Simulation summary

When the dissociative attachment process e + AlFCl → F + AlCl⁻ in the gas phase is calculated with B2GP-PLYP-D3(BJ)//ωB97X-D3(BJ) (remark: not checked against measurements), the thermodynamic threshold (T = 0 K) is 4.54 eV. We ran r2SCAN on the (11$\bar{2}$0) face of rhombohedral alumina (Al$_2$O$_3$) (space group #167) (corundum phase, Al atom 0.89 Å beneath the top atom of a relaxed 1×1 slab (16.6 Å thick) with two O-terminated surfaces, cleaved between layers separated by 0.54 Å) and found that its outward displacement from the ideal bulk position is 0.03 angstrom, its displacement parallel to the surface from the ideal bulk site is 0.20 angstrom, its net Bader charge is 2.49 e and its nearest Al–O separation is 1.725 angstrom. When bis(ethylcyclopentadienyl)ruthenium adsorbed on a full inhibitor layer of methoxytrimethylsilane (bound by SiMe3(OMe) → SiC4H11O* + ½ H2; 2.5 per nm²) on bare Ru(0001) slab (surface cell area 1.57 nm²) is calculated with r2SCAN+rVV10 (remark: not checked against measurements), the adsorption energy for molecular (undissociated) adsorption, negative if favourable is -0.71 eV. When an O atom (neighbours Ga at 2.08 Å (which has 4 O), In at 2.10 Å (5 O), In at 2.14 Å (5 O), In at 2.35 Å (6 O); 2.44 Å from the defect) at an O vacancy holding two H (charge +1; as two H on metals; the missing O was bonded to 1 In, 1 Ga and 1 Zn; nearest metals Zn at 1.7 Å, Ga at 2.0 Å, In at 2.3 Å, Ga at 2.8 Å and Zn at 3.6 Å) in amorphous indium gallium zinc oxide with an atomic ratio of In:Ga:Zn = 2:1:1 is calculated with HSE06 on r2SCAN geometries (remark: a learned potential made the glass; the structure isn't a minimum in HSE06; this form is never the stable one in HSE06), the s contribution to the local spin moment in the PAW sphere is 0.003 electrons and the p-orbital spin population in the atom's PAW sphere is 0.056 electrons.